Calculated properties

When the Cu_Co defect (site 3 of 4) in Ta2MoCo9 (No. 123) (1 out of 36) is calculated with HSEsol, the N(E) within ~0.4 eV of EF is 0.447 states/eV per atom.
We ran vdW-DF3-opt1 on the (11-20) surface of CsTlZn2Sb2 (P-3m1) (9.0 Å film) and found that its ionization energy is 3.74 eV.
We ran GGA-PBEsol on Cd5HgTe6 (No. 157) and found that its CBM effective mass is 0.04 m_0.
We ran LAK on the (0 1 0) surface plane of Ge3Si (No. 11) (H-capped slab of thickness 11.8 Å) (remark: doubtful: it includes the strain energy of another functional's geometry) and found that its excess energy per unit surface area vs. the bulk and free H2 molecules is 0.196 J/m2.
When the (0 1 0) surface plane of Ba2InPbP (No. 11) (t_film = 9.5 Å) is calculated with BEEF-vdW, the ionization energy is 3.42 eV.
When the (1 0 0) surface plane of Ni2AuIn (No. 119) (t_film = 5.7 Å) is calculated with GGA-PBEsol (remark: doubtful), the N(E) within ~0.2 eV of EF is 1.060 states/eV per atom.
When Ag substituting for Zn in Ti2TaZn6 (P6/mmm) (1 in 18) is calculated with HSE, the substitution energy is 0.85 eV.
We ran r²SCAN on a neutral F interstitial in BaLaNO (Pmc21) (32-atom cell, from the pure elements) and found that its defect formation energy is -4.53 eV.